ordered Hg₀.₂₅Mg₀.₆₂₅Zn₀.₁₂₅S₀.₅Se₀.₅ (space group Imm2, No. 44)
functional: PBEsol
hole mass (harmonic mean over directions): 0.380 m_e
energy of mixing from HgZn3S2Se2 and HgMg3S2Se2 in the Amm2 structure: 6.173 meV/atom

zinc-blende CdS (space group F-43m), (110) surface, 4.2 Å film
functional: PBEsol
surface energy: 0.36 J/m2